PBEsol run on orthorhombic VTaTi2S8 [Cmm2], biaxially strained by +1.5% in the (100) plane, cell otherwise fixed finished: net moment = 0.12 μB per atom
PBE+U run on Gd5CuBi3 [P-62m] finished: net moment = 4.36 μB per atom
PBE run on rhombohedral Al3Zn2Co8 [R3c] finished: net moment = 0.77 μB per atom
PBE run on Co [Fm-3m] finished: net moment = 1.63 μB per atom [experiment: saturation moment per atom = 1.7 μB (fcc, bulk phase value)]